1. In₂BP₃ (No. 156): MACE-MPA-0 (machine-learned potential) incompressibility 72 GPa
2. Fe₄Ni (No. 69): PET-OMat-S (machine-learned potential) incompressibility 151 GPa [measured: Fe0.8Ni0.2 (alloy, ε (hcp), P63/mmc): bulk modulus 171.8 GPa (high-pressure phase, extrapolated to zero pressure, diamond-anvil XRD)]
3. Li₄Ag₂ZnGa (No. 160): MACE-MPA-0 (machine-learned potential) incompressibility 43 GPa
4. Ni2HfSnO6 (R3): PET-OMat-S (machine-learned potential) incompressibility 160 GPa
5. full-Heusler NbFe₂Al (No. 225): r2SCAN meta-GGA incompressibility 228 GPa
6. SnZnSSe (No. 123): PET-OMat-S (machine-learned potential) incompressibility 54 GPa
7. MoZrCN (No. 123), on the lattice of HfZrCN: PET-OMAD-S (machine-learned potential) incompressibility 197 GPa
8. RhCo₃Si₄ (No. 146): GFN1-xTB (tight binding) incompressibility 178 GPa
9. Al₄NPAs₂ (No. 8): GFN1-xTB (tight binding) incompressibility 71 GPa
10. Ge₃C₅ (No. 215): GGA-PBE incompressibility 198 GPa
11. InGaAsSb (No. 160): r2SCAN+SOC incompressibility 55 GPa
12. zinc selenide (No. 194): PBE+D3(BJ) incompressibility 81 GPa [measured: ZnSe (zincblende, F-43m): bulk modulus 62.4 GPa]
13. Sn5SeTe4 (C2/m): PET-OMat-S (machine-learned potential) incompressibility 40 GPa
14. TlGa₃AlSb₅ (No. 160): PET-MAD-S 1.6+D3(BJ) (machine-learned potential) incompressibility 48 GPa
15. Ru₃NiRh₂Al₆ (No. 65): PET-OMat-S (machine-learned potential) incompressibility 184 GPa
16. wurtzite indium antimonide (No. 186): PET-OMat-S+D3(BJ) (machine-learned potential) incompressibility 38 GPa [measured: InSb (F-43m): bulk modulus 46.9 GPa (298 K, adiabatic)]
17. Pb₃SnO (No. 221): GGA-PBE incompressibility 53 GPa
18. In₂AlPSb₂ (No. 119): optB88-vdW incompressibility 46 GPa
19. Co₂PdNi (No. 187): EAM (force field) incompressibility 173 GPa
20. SiGeSeS₃ (No. 1): PET-MAD-S 1.6 (machine-learned potential) incompressibility 26 GPa
21. zinc-blende Si₀.₅Ge₀.₅: r2SCAN meta-GGA incompressibility 85 GPa
22. B20 CoGe (P213): DFT-LDA incompressibility 194 GPa
23. HfOS (P213): GGA-PBE incompressibility 143 GPa
24. ordered Ta₀.₅Nb₀.₅P (No. 187): PET-OMAD-S (machine-learned potential) incompressibility 177 GPa